Simulation summary

Calculations on Sn(As) in La₂Pd₂PAsO₂ in P4mm, no. 99 (1/4 substitution) with vdW-DF2 yield a DOS within ~0.4 eV of EF of 0.380 states/eV per atom.